P-for-Ta substitution in amorphous Ru₃₇Ta₃₇N₂₆, arithmetic mean over sites by PBEsol on r2SCAN geometries (remark: not checked against measurements; a learned potential made the glass; only 2 sites gave a value) → ΔE_sub, reference: bulk P, bulk Ta 1.62 eV
single Ni_N substitution 2.4 Å below the N-terminated (101̄1) surface of ε-TaN by r2SCAN+rVV10 on rescaled rev-vdW-DF2 geometries (remark: the same calculation in rev-vdW-DF2 missed its lab check on pure metals) → substitution energy (Ni taken from ferromagnetic solid Ni, N returned to gaseous NH3 minus 3/2 H2) 5.03 eV, energy of the impurity at this site relative to the same kind of site 4.8 Å deep (negative means more stable here) -0.90 eV
Re-for-Ni substitution in amorphous Ni₆₀Nb₄₀, arithmetic mean over sites by RPBE on r2SCAN geometries (remark: not checked against measurements; a learned potential made the glass; only 2 sites gave a value) → ΔE_sub, reference: bulk Re, bulk Ni 0.73 eV
substitutional Rh at a site 4.1 Å below the Cu(111) surface by rev-vdW-DF2 (remark: this method missed its lab check on pure metals) → formation energy of substitutional Rh on the Cu site (referenced to the elemental solids) -0.06 eV
Ge-for-Ta substitution in amorphous Cu₅₀Ta₅₀, arithmetic mean over sites by PBEsol on r2SCAN geometries (remark: not checked against measurements; a learned potential made the glass; only 2 sites gave a value) → ΔE_sub, reference: bulk Ge, bulk Ta -0.40 eV
Ru(101̄1) with one top-layer Ru atom replaced by Ti by RPBE on rescaled rev-vdW-DF2 geometries (remark: the same calculation in rev-vdW-DF2 missed its lab check on pure metals) → formation energy of substitutional Ti on the Ru site (referenced to the elemental solids) -1.33 eV, energy of the impurity at this site relative to the same kind of site 4.4 Å deep (negative means more stable here) -0.29 eV
Ta_Co in FM Co(0001) (site depth 1.9 Å) by BEEF-vdW on rescaled rev-vdW-DF2 geometries (remark: the same calculation in rev-vdW-DF2 missed its lab check on pure metals) → E_sub (Ta from Ta(s), Co to FM Co(s)) 0.08 eV, energy of the impurity at this site relative to the same kind of site 4.0 Å deep (negative means more stable here) -0.07 eV
one magnesium atom incorporated on the silicon sublattice of Ti₅Si₃ at 5.1 Å below the Si/Ti-terminated (0001) face by r2SCAN+rVV10 on rescaled rev-vdW-DF2 geometries (remark: the same calculation in rev-vdW-DF2 missed its lab check on pure metals; the slab may have a lower magnetic state; run without spin, though it may be magnetic) → formation energy of substitutional Mg on the Si site (referenced to the elemental solids) 3.55 eV
single Sc_Si substitution 5.1 Å below the Si-terminated (021) surface of C49-TiSi₂, a < c < b setting by r2SCAN+rVV10 on rescaled rev-vdW-DF2 geometries (remark: the same calculation in rev-vdW-DF2 missed its lab check on pure metals; the real surface would probably be partly covered by its own adatoms) → formation energy of substitutional Sc on the Si site (referenced to the elemental solids) 1.43 eV
substitutional Rh at the Zr site 4.3 Å below the Si-terminated ZrSi₂(021) surface, b > a > c by BEEF-vdW on rescaled rev-vdW-DF2 geometries (remark: the same calculation in rev-vdW-DF2 missed its lab check on pure metals) → formation energy of substitutional Rh on the Zr site (referenced to the elemental solids) 2.54 eV, energy of the impurity at this site relative to the same kind of site 4.6 Å deep (negative means more stable here) 0.18 eV
sulfur incorporated at one Al lattice site 2.9 Å beneath the NiAl(100) surface (Al-terminated) by RPBE on rescaled rev-vdW-DF2 geometries (remark: the same calculation in rev-vdW-DF2 missed its lab check on pure metals; the clean slab may be magnetic; run without spin, though it may be magnetic) → substitution energy ΔE_sub (S reservoir: H₂S gas minus H₂, Al reservoir: solid Al) 2.37 eV
Ag in place of one Ti atom 4.2 Å below the TiN(100) surface by BEEF-vdW on rescaled rev-vdW-DF2 geometries (remark: the same calculation in rev-vdW-DF2 missed its lab check on pure metals) → formation energy of substitutional Ag on the Ti site (referenced to the elemental solids) 6.66 eV
(112) slab of tetragonal WSi₂ with one Zr atom substituted at the W site 5.1 Å below its Si-terminated surface by RPBE on rescaled rev-vdW-DF2 geometries (remark: the same calculation in rev-vdW-DF2 missed its lab check on pure metals) → formation energy of substitutional Zr on the W site (referenced to the elemental solids) 0.39 eV
Zn-for-Ta substitution in amorphous Ta₇₅Si₂₅, arithmetic mean over sites by RPBE on r2SCAN geometries (remark: not checked against measurements; a learned potential made the glass) → ΔE_sub, reference: bulk Zn, bulk Ta 0.53 eV
Zn-for-Ta substitution in amorphous Ta₄₀W₃₅Si₂₅, arithmetic mean over sites by PBEsol on r2SCAN geometries (remark: not checked against measurements; a learned potential made the glass; only 2 sites gave a value) → ΔE_sub, reference: bulk Zn, bulk Ta 1.03 eV
Pd-for-Ru substitution in amorphous Ru₅₀Zr₅₀, arithmetic mean over sites by r2SCAN (remark: not checked against measurements; a learned potential made the glass) → ΔE_sub, reference: bulk Pd, bulk Ru -0.61 eV
Nb-doped stepped Mo(321) (one dopant atom on the Mo site 0.7 Å below the surface) by rev-vdW-DF2 (remark: this method missed its lab check on pure metals) → formation energy of substitutional Nb on the Mo site (referenced to the elemental solids) -0.49 eV, energy of the impurity at this site relative to the same kind of site 4.0 Å deep (negative means more stable here) -0.13 eV
Si on Ta's site in amorphous Ta40W35Si25, mean over sites by RPBE on r2SCAN geometries (remark: not checked against measurements; a learned potential made the glass; only 2 sites gave a value) → ΔE_sub, reference: bulk Si, bulk Ta 0.80 eV
Si-for-Nb substitution in amorphous Ni₆₀Nb₄₀, arithmetic mean over sites by RPBE on r2SCAN geometries (remark: not checked against measurements; a learned potential made the glass; only 2 sites gave a value) → ΔE_sub, reference: bulk Si, bulk Nb -0.39 eV
La-for-Ta substitution in amorphous TaC, arithmetic mean over sites by r2SCAN (remark: not checked against measurements; a learned potential made the glass) → ΔE_sub, reference: bulk La, bulk Ta 1.64 eV
Ta-for-Zr substitution in amorphous ZrB₂, arithmetic mean over sites by PBEsol on r2SCAN geometries (remark: not checked against measurements; a learned potential made the glass) → ΔE_sub, reference: bulk Ta, bulk Zr 0.57 eV
Sc in place of one W atom in the top plane of the W(110) surface by r2SCAN+rVV10 on rescaled rev-vdW-DF2 geometries (remark: the same calculation in rev-vdW-DF2 missed its lab check on pure metals) → formation energy of substitutional Sc on the W site (referenced to the elemental solids) -1.04 eV, energy of the impurity at this site relative to the same kind of site 4.4 Å deep (negative means more stable here) -1.22 eV
single Pd-for-Mo substitution 4.6 Å deep in the Mo/Si-terminated (110) slab of tetragonal MoSi₂ by r2SCAN+rVV10 on rescaled rev-vdW-DF2 geometries (remark: the same calculation in rev-vdW-DF2 missed its lab check on pure metals) → formation energy of substitutional Pd on the Mo site (referenced to the elemental solids) 2.36 eV
P on W's site in amorphous WSi2, mean over sites by RPBE on r2SCAN geometries (remark: not checked against measurements; a learned potential made the glass) → ΔE_sub, reference: bulk P, bulk W 1.31 eV
zirconium incorporated at one Si lattice site 3.1 Å beneath the PtSi(011) surface (Si-terminated), cell edges b₀ < a₀ < c₀ by RPBE on rescaled rev-vdW-DF2 geometries (remark: the same calculation in rev-vdW-DF2 missed its lab check on pure metals) → formation energy of substitutional Zr on the Si site (referenced to the elemental solids) -0.17 eV, energy of the impurity at this site relative to the same kind of site 5.1 Å deep (negative means more stable here) -0.46 eV
substitutional H at a site 2.4 Å below the Al(111) surface, H in a side position in the vacancy, including vacancy formation by rev-vdW-DF2 (remark: this method missed its lab check on pure metals) → substitutional energy of H in place of Al (H from ½ H₂ gas, Al to bulk Al) 0.95 eV, energy of the impurity at this site relative to the same kind of site 4.7 Å deep (negative means more stable here) 0.05 eV
substitutional Zr at the Si site 5.4 Å below the Sc-terminated ScSi(010) surface, b > a > c by RPBE on rescaled rev-vdW-DF2 geometries (remark: the same calculation in rev-vdW-DF2 missed its lab check on pure metals; run without spin, though it may be magnetic) → formation energy of substitutional Zr on the Si site (referenced to the elemental solids) 3.62 eV
Nb on Ta's site in amorphous Ta4N, mean over sites by RPBE on r2SCAN geometries (remark: not checked against measurements; a learned potential made the glass) → ΔE_sub, reference: bulk Nb, bulk Ta -0.02 eV
one scandium atom incorporated at the ruthenium lattice site 0.2 Å below the ruthenium/silicon-terminated (110) surface of RuSi with the CsCl-type structure by RPBE on rescaled rev-vdW-DF2 geometries (remark: the same calculation in rev-vdW-DF2 missed its lab check on pure metals) → formation energy of substitutional Sc on the Ru site (referenced to the elemental solids) -0.69 eV, energy of the impurity at this site relative to the same kind of site 4.2 Å deep (negative means more stable here) -2.10 eV
Be-for-Ta substitution in amorphous Ta₄N, arithmetic mean over sites by r2SCAN (remark: not checked against measurements; a learned potential made the glass) → ΔE_sub, reference: bulk Be, bulk Ta 0.74 eV
Sb-for-Ni substitution in amorphous Ni₆₀Nb₄₀, arithmetic mean over sites by RPBE on r2SCAN geometries (remark: not checked against measurements; a learned potential made the glass; only 2 sites gave a value) → ΔE_sub, reference: bulk Sb, bulk Ni 0.69 eV
V on Ta's site in amorphous TaB2, mean over sites by PBEsol on r2SCAN geometries (remark: not checked against measurements; a learned potential made the glass) → ΔE_sub, reference: bulk V, bulk Ta 0.06 eV